crystal, case, theory, remark, result
splitting of the Ge–N bond of Ge(OH)3-NH2 (a molecular model of the oxidised surface of germanium nitride) on reaction with HF in water, "explicit solvation by 3 further H2O, 1 mol dm⁻³ etchant, by an associative mechanism", ωB97M-V/C-PCM//B3LYP-D4, this method missed its lab check, "Gibbs energy change ΔG for forming the prereaction complex from the separated reactants at 25 °C 8.3 kJ/mol; Gibbs energy of activation Δ‡G for TS1 measured from the isolated reactants (formation of the Ge-F bond, 25 °C) 14.3 kJ/mol; ΔGIM relative to the sum of the isolated reactants (adduct intermediate, T = 25 °C) -47.2 kJ/mol; Gibbs free energy of the product complex relative to the separated reactants at 25 °C -52.9 kJ/mol"
the aqueous cleavage of the Si-N bond of Si(NH2)3-NHSiH3 (a cluster model of silicon nitride) by HF with HCl, "3 further explicit waters, etchant at 1 mol/L, its parts already together, associative path", ωB97M-V/SMD//B3LYP-D4, this method missed its lab check, "Gibbs energy change ΔG for forming the prereaction complex from the separated reactants at 25 °C -40.3 kJ/mol; Gibbs energy of activation Δ‡G for TS1 measured from the isolated reactants (formation of the Si-F bond, 25 °C) -29.2 kJ/mol; G(first intermediate, adduct) − G(separated reactants) at 25 °C -121.9 kJ/mol; Gibbs free energy of TS2 (Si–O bond formation) relative to the separated reactants at 25 °C -67.0 kJ/mol; Gibbs energy ΔG of the 2nd intermediate (addition complex) relative to the infinitely separated reactants at 25 °C -75.2 kJ/mol; G(TS3, 2 H transfers) − ΣG(isolated reactants) at 25 °C -69.5 kJ/mol"
H3O⁺-mediated Si–N hydrolysis in the SiN_x cluster model Si(NH2)2F-NHSiH3 in aqueous acid, "explicit solvation by 3 further H2O, 1 mol dm⁻³ etchant, by an associative mechanism", DLPNO-CCSD(T)/CBS//B3LYP-D4 plus ωB97M-V/SMD solvation, this method missed its lab check, "Gibbs energy change ΔG for forming the prereaction complex from the separated reactants at 25 °C -4.0 kJ/mol; Gibbs energy of activation Δ‡G for TS1 measured from the isolated reactants (formation of the Si-O bond, 25 °C) 12.0 kJ/mol; G(first intermediate, adduct) − G(separated reactants) at 25 °C -9.5 kJ/mol; ΔG‡(TS2, H transfer) measured from the separated reactants at 25 °C -5.4 kJ/mol; Gibbs energy ΔG of the 2nd intermediate (addition complex) relative to the infinitely separated reactants at 25 °C -10.7 kJ/mol; ΔG(INT3, adduct) vs. separated reactants at 25 °C -64.4 kJ/mol"
"aqueous cleavage of the Si-C bond of Si(OH)3-CH=CH2 (a cluster model of a low-k film, as made or after a plasma) by F⁻", "explicit solvation by 3 further H2O, 1 mol dm⁻³ etchant, by an associative mechanism", DLPNO-CCSD(T)/CBS//B3LYP-D4 plus ωB97M-V/SMD solvation, this method missed its lab check, "Gibbs energy change ΔG for forming the prereaction complex from the separated reactants at 25 °C 21.0 kJ/mol; Gibbs energy of activation Δ‡G for TS1 measured from the isolated reactants (formation of the Si-F bond, 25 °C) 57.4 kJ/mol; ΔGIM relative to the sum of the isolated reactants (adduct intermediate, T = 25 °C) 40.5 kJ/mol; G(TS2) − ΣG(isolated reactants) for Si–C breaking with 2 H transfers at 25 °C 145.4 kJ/mol; Gibbs free energy of the product complex relative to the separated reactants at 25 °C -66.1 kJ/mol"
"aqueous cleavage of the Sn-O bond of Sn(OH)3-OZn(OH)(H2O)2 (a cluster model of an oxide of In, Ga, Zn or Sn, such as IGZO or ITO) by HF with H3O⁺", "via initial addition of the incoming ligand to the metal, 1 M etchant as a preformed complex, 3 added explicit waters", r²SCAN-D4/SMD//B3LYP-D4, "this method missed its lab check; includes the metal's uptake of water; the metal may hold too few waters; forms with a further bridge, which can be much lower, were left out", "Gibbs energy change ΔG for forming the prereaction complex from the separated reactants at 25 °C -132.9 kJ/mol; Gibbs energy of activation Δ‡G for TS1 measured from the isolated reactants (formation of the Sn-F bond, 25 °C) -118.2 kJ/mol; relative Gibbs energy of intermediate 1 (bond intact, new group other than H2O on the metal center, 25 °C, separated reactants = 0) -178.3 kJ/mol; Gibbs free energy change from the isolated reactants to the second transition state (involving 2 H transfers) at 25 °C -150.6 kJ/mol; Gibbs free energy of the second intermediate (bond intact, new non-water ligand on the metal) relative to the separated reactants at 25 °C -146.4 kJ/mol; Gibbs free energy of the product complex relative to the separated reactants at 25 °C -154.4 kJ/mol"
aqueous-phase reaction of two molecules of HF with the low-k SiCOH model cluster Si(CH3)3–OSiH3 that breaks the Si–O bond, "reactants plus 3 explicit H2O, preformed etchant complex conc. 1 M, direct non-adduct route", ωB97M-V/SMD//B3LYP-D4, this method missed its lab check, "Gibbs energy change ΔG for forming the prereaction complex from the separated reactants at 25 °C 27.8 kJ/mol; G(TS) − G(separated reactants) for Si–F bond making, Si–O bond breaking and 5 H transfers at 25 °C 88.3 kJ/mol; Gibbs free energy of the product complex relative to the separated reactants at 25 °C 16.5 kJ/mol"
Ge–Ge bond cleavage in the SiGe cluster model GeH(SiH3)2-GeH3 by F⁻ in aqueous solution, "1 M etchant, +3 explicit H2O, direct reaction, no adduct formed", ωB97M-V/C-PCM//B3LYP-D4, this method missed its lab check, "Gibbs energy change ΔG for forming the prereaction complex from the separated reactants at 25 °C 47.6 kJ/mol; Gibbs energy of the first transition state relative to the separated reactants (Ge-F forms, Ge-O forms and Ge-Ge breaks, 25 °C) 149.5 kJ/mol; ΔG(INT) relative to isolated reactants (bond cleaved, new group on central atom, T = 25 °C) 137.2 kJ/mol; ΔG‡(TS2, H transfer) measured from the separated reactants at 25 °C 156.5 kJ/mol; Gibbs free energy of the product complex relative to the separated reactants at 25 °C 77.1 kJ/mol"
"the aqueous oxidation of the Ge-Si bond of GeH2-Si on an edge of a ten-atom cage cut from silicon and capped with H, as on a (100) face, with Si elsewhere (a cluster model of SiGe) by HO2⁻", "3 further explicit waters, etchant at 1 mol/L, multistep oxidation", r²SCAN-D4/SMD//B3LYP-D4, this method missed its lab check, "Gibbs energy change ΔG for forming the prereaction complex from the separated reactants at 25 °C 26.3 kJ/mol; Gibbs energy of activation Δ‡G for TS1 measured from the isolated reactants (formation of the Si-O bond, 25 °C) 35.4 kJ/mol; G(intermediate) − G(separated reactants) with the bond still intact at 25 °C 11.3 kJ/mol; Gibbs energy of the second transition state relative to the separated reactants (Ge-O forms, Ge-Si breaks and O-O breaks, 25 °C) 22.1 kJ/mol; Gibbs free energy of the product complex relative to the separated reactants at 25 °C -383.2 kJ/mol"